Computed values

[transition-state theory with Eckart tunneling on ωB97M-V//ωB97X-D3(BJ)] gas-phase formation of Si(CH3)(OH)3 and CH4 from Si(CH3)2(OH)2 and H2O by protonolysis (remark: this method missed its lab check on rates): log10 of the reaction probability per collision (100 °C, high-pressure limit) = -28.4, log10 of the reaction probability per collision (200 °C, high-pressure limit) = -23.7, log10 of the reaction probability per collision (300 °C, high-pressure limit) = -20.6, log10 of the reaction probability per collision (400 °C, high-pressure limit) = -18.3
[r²SCAN molecular dynamics] hydroxylated monoclinic HfO2(001), with 7.6 bridging OH per nm², after adding 7.6 HF per nm², one impact of a neutral 50 eV Ar atom, incident along the normal, aimed at a point 0.1 Å from the highest Hf atom, on a line that passes 0.70 Å from F at the top and 1.99 Å from H at the top, slab at 0 K, at the moment of the greatest force on the projectile (remark: one trajectory, not a mean): force on the projectile = 39.6 eV/Å, distance from the projectile to the nearest F atom = 1.42 Å, depth of the projectile (below the host's highest atom, negative above it) = -0.93 Å
[rev-vdW-DF2] surface reaction O2(a) → 2 O(a) on rhodium (111) precovered with 1.9 MeCp per square nanometre, 1.57 nm² cell (remark: this method missed its lab check on clean surfaces' barriers; any barrier to entering the layer is left out): energy of the transition state relative to the gas-phase reactant = -1.84 eV
[LAK on r²SCAN geometries] a-InGaO (In:Ga = 1:2), O atom (bonded to 1 In and 2 Ga; 3.50 Å from the defect) at an O vacancy (charge +2; the missing O was bonded to 3 Ga; nearest metals Ga at 2.1 Å, Ga at 2.4 Å, Ga at 2.5 Å, In at 3.2 Å and Ga at 3.3 Å) (remark: such values missed their lab check; a learned potential made the glass): quadrupole coupling C_Q of ¹⁷O = 6.13 MHz
[PBEsol] α-cristobalite SiO2(101) with 4.9 single silanols per nm², band of the symmetric Hf-O stretch of O bonded to C and Hf (one mode per cell) at the reacting site after the step O-Hf(OMe)3* → O-HfH(OMe)2* + H2C=O (earlier: Hf(OMe)4 monomer binds at O-H and loses OMe as MeOH), 1.6 nm² cell (remark: another conformer than in r2SCAN+rVV10; the product may have lower forms): mean length of the stretching bonds = 1.977 Å
[r²SCAN+rVV10//rev-vdW-DF2] HCOO adsorbed on Mo(321) precovered with 1.2 C6H6 per nm², 1.67 nm² cell (remark: the same calculation in rev-vdW-DF2 missed its lab check on clean surfaces): formation energy (against H2O(g), CH4(g) and H2(g)) = -0.39 eV
[ωB97M-V/SMD//B3LYP-D4] Si(OH)3-NHSi(OH)3 + NH4⁺/HF2⁻ reaction in water (Si–N cleavage, silicon nitride cluster model), 3 further explicit waters, etchant at 1 mol/L, its parts already together, an alternative to the lowest path found, associative path (remark: this method missed its lab check; ωB97M-V's Si-N barriers are far below those from measured etch rates): Gibbs energy barrier at 25 °C (largest rise from the reactants or any minimum reached first) = 51.8 kJ/mol
[HSE06 on r²SCAN geometries] amorphous In-Ga-Zn oxide (In:Ga:Zn = 2:3:1), Ga atom (bonded to 5 O; 3.85 Å from the defect) at an O vacancy holding one H (charge -1; as H on metal; the missing O was bonded to 1 In, 1 Ga and 1 Zn; nearest metals In at 1.8 Å, Zn at 2.1 Å, Ga at 2.3 Å, In at 3.2 Å and In at 3.3 Å) (remark: such values missed their lab check; a learned potential made the glass; it may ionize in a larger cell; metals trap two of the electrons, and in HSE06 such forms are almost never as stable as charge +1; includes a lasting rearrangement of the glass): quadrupole coupling C_Q of ⁷¹Ga = -12.8 MHz
[r²SCAN+rVV10] hydrogen-terminated silicon (100)-(2×1) with one hydrogen atom at each end of every dimer, band of the antisymmetric Al-C stretch of CH3 bonded to Al (one mode per cell) at the reacting site after the step Si-H* + AlMe3 → Si-AlMe2* + CH4, 1.2 nm² cell (remark: not checked against measurements; the product may have lower forms): infrared intensity (per cell, field normal to the surface) = 0.2 km/mol
[rev-vdW-DF2] gaseous Ti(iPr-amd)(C5Me5)(Et), from the crystal with space group P21/c, 8 formula units per primitive cell: dipole moment = 2.08 D, mean Ti-N bond length = 2.074 Å, mean Ti-C bond length = 2.342 Å
[r²SCAN] C_O-H complex near the amorphous Al2O3/bixbyite In2O3(001) interface, 2.5 Å into the bixbyite In2O3 from interface 1 (remark: one site in one model; one charge is only metastable; the passivant doesn't stay bonded at the defect; includes a wider rearrangement of the stack; its depth differs with its charge; the same calculation in HSE06 missed its lab check): transition level above valence band of bixbyite In2O3 (+5/+4) = 1.99 eV, transition level above valence band of bixbyite In2O3 (+3/+2) = 2.99 eV, transition level above valence band of bixbyite In2O3 (+3/-1) = 2.01 eV
[B3LYP-D4/C-PCM with 12 explicit outer waters] aqueous-phase [Hg(C2H3O2)2(H2O)4], octahedral, singlet, ligand bound by 2 carboxyl O; ligand, in any protonation state: acetate: mean bond length from Hg to the ligand's carboxyl O = 2.220 Å, mean bond length from Hg to water = 2.575 Å, number of hydrogen bonds donated to the outer waters = 4, number of hydrogen bonds accepted from the outer waters = 6
[r²SCAN] Al3 Ni2 (P-3m1), C_i, under 1 bar each of CH4 and H2, if no compound forms (remark: not checked against measurements): log10 of the solubility in C atoms per host atom (800 °C) = -12.1
[r²SCAN] heavily indium-doped 3C-SiC (F-43m, doping concentration 3.0×10²¹ cm⁻³, 6.25% C-site substitution), periodic array of neutral dopants, at the undoped r2SCAN lattice, no spin-orbit coupling (remark: not checked against measurements; the valence band edge is ill-defined): shift on doping of the lowest level into which the valence band edge splits (majority spin) = -0.566 eV, spectral weight of the lowest level into which the valence band edge splits (majority spin) = 67 %, shift on doping of the second-lowest level into which the valence band edge splits (majority spin) = 1.867 eV, spectral weight of the second-lowest level into which the valence band edge splits (majority spin) = 24 %
[r²SCAN] W occupying Si sites at the coincidence-lattice interface of tetragonal MoSi2(110) against Ti-terminated TiN(111), substituting on the most open Si site, one solute atom per 0.71 nm², matched at 4:9 surface cells, rotated by 0.1°, TiN strained by 0.9% and 0.6% (remark: not checked against measurements; an idealized interface, with no sites tried inside the TiN): segregation energy from a substitutional site in bulk MoSi2 (negative if bound) = -1.91 eV
[PBEsol] single Hf adatom at a type-A step edge (square microfacet) of Ti(0001) (remark: the same calculation in r2SCAN+rVV10 missed its lab check on barriers; the program warned about an electronic state): hopping barrier along the step's foot = 0.415 eV, barrier for descending the step by a hop, from its upper edge = 1.636 eV, barrier for descending the step by exchange, from its upper edge = 0.514 eV